DFT results

With HISS, we obtain for a near-interfacial C_i defect in the SiO₂-on-4H-SiC(11̄00) structure (0.9 Å into the 4H-SiC from interface 1, bonded to 3 C at charge +2, bonded to 3 C + 1 Si at charge -4) (remark: one site in one model; a metastable level in HSE06; includes a wider rearrangement of the stack; the defect moves or rebonds away from this site; the same calculation in HSE06 missed its lab check) a (0/-1) charge transition level above the VBM of 4H-SiC of 3.28 eV.